compound & symmetry & system & functional & remark & result \\
\hline
SiHCl2 adsorbed on Si-terminated IrSi(011) (axes b < a < c) precovered with 19.1 Ir per nm² & - & 1.57 nm² cell & rev-vdW-DF2 & an adsorbed state may be short-lived & d$_{min}$(Cl–Ir), adsorbate Cl to surface Ir 2.73 Å; d$_{min}$(Si–Ir), adsorbate Si to surface Ir 2.27 Å; r(Cl–Si) within the adsorbate 2.14 Å; r(Si–H) within the adsorbate 1.49 Å \\
monoclinic hafnia & P2$_1$/c & nitrogen–yttrium defect pair (N$_{O}$–Y$_{Hf}$), in its lowest form at each charge & HSE06 hybrid DFT & the supercell may bias an open shell's anisotropy; not checked against measurements & shift of the defect formation energy on -1.5% hydrostatic volume change, q = +3, Fermi level pinned at the valence band maximum 253 meV; shift of the defect formation energy on +1.5% hydrostatic volume change, q = +3, Fermi level pinned at the valence band maximum -271 meV; change in defect formation energy at -2% biaxial strain in the (001) plane for charge state +3, with the Fermi level at the VBM 96 meV; change in defect formation energy at +2% biaxial strain in the (001) plane for charge state +3, with the Fermi level at the VBM -339 meV; ΔE^f (q = +3, E$_F$ = E$_v$, σ ∥ [100], ε = -1%) 65 meV; ΔE^f (q = +3, E$_F$ = E$_v$, σ ∥ [100], ε = +1%) -73 meV \\
C on the Si site at the coincidence interface between tetragonal MoSi$_2$(110) and N-terminated TaN(0001) in the WC structure & - & one solute atom per 0.71 nm², matched at 4:9 surface cells, rotated by 0.1°, TaN strained by 2.8% and 2.5% & DFT (PBEsol) & the same calculation in r2SCAN missed its lab check; an idealized interface, with no sites tried inside the TaN; the fracture surfaces are metastable & change in Griffith work of interfacial separation per solute atom (Rice-Wang, negative if embrittling), solute on the MoSi$_2$ fracture surface -1.85 eV \\
aluminum nitride (AlN) & - & iridium-for-aluminum substitution (Ir$_{Al}$), charge +1, spin 1/2, about C1 symmetry, nucleus: Al with 4 N at 1.87 to 1.88 Å, 3.25 Å from the atom with the most spin & HSE06 hybrid DFT & the isotropic part lacks core polarization & principal ²⁷Al hyperfine coupling of smallest magnitude 15.6 MHz; intermediate-magnitude principal component of A(²⁷Al) 16.0 MHz; largest-magnitude principal value of the ²⁷Al hyperfine tensor 22.0 MHz \\
tetragonal (P4mm) PbZr$_{0.5}$Ti$_{0.5}$O$_3$(001) sandwiched between short-circuited Au(001) electrodes & - & 16 cation planes thick, ending in (Zr,Ti)O2 below and PbO above, ordered alloy, fcc Au strained to fit the film, abrupt single-domain model, polarized toward the top interface & r2SCAN+rVV10 & not checked against measurements & zero-field polarization P$_z$ of the local structure in the middle of the film 75.6 μC/cm²; mid-film ε$_⊥$ (vs. bulk clamped to the film's in-plane lattice) -0.9 %; average out-of-plane polar displacement of cations relative to anions in the bulk 0.42 Å \\
attack of the HO$_2$⁻ anion on the Si-N bond of the silicon nitride model cluster Si(NHSiH$_3$)$_2$(NH$_2$)-NH$_2$ in aqueous solution, cleaving it with the O-O bond of the anion preserved & - & 3 further explicit waters, etchant at 1 mol/L, associative path & PBE0-D3(BJ)/SMD//B3LYP-D4 & this method missed its lab check; the change with temperature is unreliable; ωB97M-V's Si-N barriers are far below those from measured etch rates & log10(k$_{Eyring}$/s⁻¹) per bond at 80 °C with 1 mol/L etchant 5.6 \\
reaction Ru(cymene)(tmm)* → Ru(cyclo[C(CH(CH3)2)CHCHC(CH2)CHCH])(tmm)* + H* on Ru(0001) precovered with 5.0 O per nm² & - & 1.59 nm² cell, cymene: p-cymene, tmm: trimethylenemethane & rev-vdW-DF2 & this method missed its lab check on clean surfaces' barriers; any barrier to entering the layer is left out & transition-state energy relative to the gas-phase reactant -1.02 eV \\
gas-phase dissociation MnCp(CO)(OH2)⁻ (in loosely held pieces) → MnCp(OH2)⁻ (as loosely held pieces) + CO & - & - & ωB97M-V//ωB97X-D3(BJ) & not checked against measurements; spin-contaminated; a ground state's spin is unsure & dissociation energy D_0 0.54 eV \\
N-for-O substitution in amorphous Ga-Zn oxide with 1 Ga to every 2 Zn & - & mean over 5 sites with 1 Ga + 3 Zn around the defect's anion, Fermi level at the conduction band minimum, against ½N2 and ½O2 & HSE06 hybrid DFT & a learned potential made the glass; not checked against measurements, and a related check on crystals missed; a single hole may be bound too weakly & E$_f$ (q = 0) 4.65 eV \\
clean (100)-oriented MgO surface & - & C atom (bonded to 2 H, N and C; one of 4 alike) of intact adsorbed SiH2(NEt2)2, coverage 0.57 per nm² & r2SCAN on r2SCAN+rVV10 geometries & - & ground-state q$_{Bader}$(C) 0.36 e; q$_{Bader}$(C) with the core hole (hole charge included) -0.75 e; gain in QTAIM electron population of the adsorbate due to the core hole (exaggerates the charge transfer) 0.11 \\
HF attack on an In(OH)$_2$(H$_2$O)-PH$_2$ cluster representing InP with In–P bond rupture in aqueous medium & - & 4 further explicit waters, etchant at 1 mol/L, an alternative to the lowest path found, a path on which the metal first binds the new group & LC-ωPBE-D3(BJ)/SMD//B3LYP-D4 & this method missed its lab check; the metal has fewer neighbors than in many solids, so may react far more easily than its film; the metal may hold too few waters; ωB97M-V's barriers on metals are below measured ones & ΔG‡ at 25 °C (maximum rise in G from the reactants or any prior minimum) 78.5 kJ mol⁻¹ \\
gas-phase dissociative ionization e⁻ + Zr(vinyl)(NMe2)3 → Zr(vinyl)(NMe2)2⁺ + NMe2 + 2 e⁻ & - & - & r2SCAN-D4//ωB97X-D3(BJ) & not checked against measurements & thermodynamic energy threshold E$_{thr}$ at 0 K 8.86 eV \\